Task: estimate the r2SCAN ΔSCF on r2SCAN+rVV10 geometries result for a C atom (bonded to H, N and C; one of 2 alike) of intact adsorbed pyridine on pristine CoSi2(111) terminated by a complete Si–Co–Si triple layer (adsorbed at a surface density of 0.91 × 10¹⁴ per cm²) (remark: its lab check passed, but had no case like this).
Answer: C 1s binding energy (referenced to the Fermi level, calibrated to one measured line) 285.18 eV

Task: estimate the HSE06 ΔSCF on r2SCAN+rVV10 geometries result for a C atom (in CH3; bonded to 3 H, and to Al of the surface) of reacted AlMe3 (split into C2H6Al (on Al and N) and CH3 (on Al)) on bare (10-10) face of AlN (adsorbed at a surface density of 1.08 × 10¹⁴ per cm²) (remark: its lab check passed, but had no case like this; other products may be lower).
Answer: carbon 1s ionisation energy referred to the adsorbate-free surface's vacuum level after calibration against a single measured line 287.76 eV

Task: estimate the r2SCAN ΔSCF on r2SCAN+rVV10 geometries result for a surface C atom (bonded to 3 H, and to C of the adsorbate; 1.6 Å above the adsorbate-free surface's top heavy atom) beside reacted CO2 (turned into C2H3O2 (with CH3 from the slab, on Si)) on SiO2(101) (α-cristobalite, 4.9 Si–CH3 nm⁻²) (adsorbed at a surface density of 0.61 × 10¹⁴ per cm²) (remark: its lab check passed, but had no case like this; other products may be lower).
Answer: carbon 1s ionisation energy referred to the adsorbate-free surface's vacuum level after calibration against a single measured line 290.59 eV

Q: What does PBEsol ΔSCF on r2SCAN+rVV10 geometries give for a C atom (bonded to H and 2 C) of intact adsorbed hexafluoroacetylacetone (enol) on amorphous Al2O3 with 7.2 OH groups/nm² (adsorbed at a surface density of 0.90 × 10¹⁴ per cm²) (remark: its lab check passed, but had no case like this; one small patch, and a learned potential made the glass; the surface is metastable, as it has a lower form; less sure, as electrons probably drifted into a level that the hole pulls down)?
A: The carbon 1s ionisation energy referred to the adsorbate-free surface's vacuum level after calibration against a single measured line is 290.47 eV.

Q: What does RPBE ΔSCF on r2SCAN+rVV10 geometries give for a C atom (bonded to 3 H and C; C-C 1.53 Å; one of 3 alike) of gaseous (tert-butylimido)tris(ethylmethylamido)tantalum (Ta(NtBu)(NEtMe)3) (isolated molecular species) (remark: its lab check passed, but lacked some of these elements)?
A: The C 1s photoelectron peak position on a vacuum-referenced binding-energy scale calibrated with one experimental line is 289.66 eV and the C 1s CLS relative to C coordinated to 4 H in an isolated CH4 molecule is -1.18 eV.

Q: What does r2SCAN ΔSCF on HSE06 geometries give for an added C atom (bonded to 1 H at 1.09 Å and 4 Zn at 1.92 to 2.05 Å; 2.0 Å into the amorphous InGaZn4O7 from the interface) at C on O's site with added H (charge -1; 1.6 Å into the amorphous InGaZn4O7 from the interface) in a stack of a-Al2O3/a-InGaZn4O7 stack (remark: atoms' shifts narrowly missed their lab check; one small model of the interface; a lower structure may be missing)?
A: The C 1s binding energy relative to the valence band maximum of amorphous InGaZn4O7, calibrated to one measured peak is 280.16 eV.

Task: estimate the RPBE ΔSCF on r2SCAN+rVV10 geometries result for a C atom (in C2H6N; bonded to 3 H and N; one of 2 alike) of the adsorbed product of the step SiMe3* → SiMe2* + Me* (earlier: SiMe3(NMe2) dissociates at its bond to NMe2) on bare Ru(0001) surface (adsorbed at a surface density of 0.99 × 10¹⁴ per cm²) (remark: its lab check passed, but had no case like this; the product may have lower forms).
Answer: C 1s binding energy (referenced to the Fermi level, calibrated to one measured line) 285.22 eV

Q: What does PBEsol ΔSCF on r2SCAN+rVV10 geometries give for a C atom (bonded to 2 H and C, and to Ir of the surface; one of 2 alike) of intact adsorbed C2H4 on Ir(111), with a quarter layer of O in fcc hollows (2×2) (coverage 0.98 per nm²)?
A: The C 1s binding energy (referenced to the Fermi level, calibrated to one measured line) is 283.67 eV.

Task: estimate the HSE06 ΔSCF on r2SCAN+rVV10 geometries result for a C atom (bonded to 3 H and C; C-C 1.53 Å; one of 2 alike) of gaseous N,N'-diisopropylacetamidine (HiPr-amd) (isolated molecular species).
Answer: C 1s photoelectron peak position on a vacuum-referenced binding-energy scale calibrated with one experimental line 290.10 eV and C 1s CLS relative to C coordinated to 4 H in an isolated CH4 molecule -0.74 eV

Task: estimate the PBEsol ΔSCF on r2SCAN+rVV10 geometries result for a C atom (bonded to 2 C and O, and to Ti of the surface) of intact adsorbed acetylacetone (enol) on bare (100) face of TiN (adsorbed at a surface density of 0.86 × 10¹⁴ per cm²) (remark: its lab check passed, but had no case like this).
Answer: C 1s binding energy (referenced to the Fermi level, calibrated to one measured line) 285.37 eV

Task: estimate the r2SCAN ΔSCF on r2SCAN+rVV10 geometries result for a C atom (in C12H11Mo; bonded to H and 2 C, and to 2 Mo of the surface) of reacted Mo(C6H6)2 (split into C12H11Mo (on Mo) and H (on Mo)) on bare Mo(110) surface (adsorbed at a surface density of 0.89 × 10¹⁴ per cm²) (remark: its lab check passed, but had no case like this; other products may be lower).
Answer: C 1s binding energy (referenced to the Fermi level, calibrated to one measured line) 284.43 eV

Task: estimate the PBEsol ΔSCF on r2SCAN+rVV10 geometries result for a C atom (bonded to H, 2 C and Ru; one of 8 alike) of intact adsorbed RuCp2 on bare RuAl(110) (coverage 1.00 per nm²) (remark: its lab check passed, but had no case like this; at best metastable, as a reacted form is lower; the hole is probably overscreened in this small cell; a charge-transfer final state, so the main line may lie higher).
Answer: C 1s binding energy (referenced to the Fermi level, calibrated to one measured line) 285.33 eV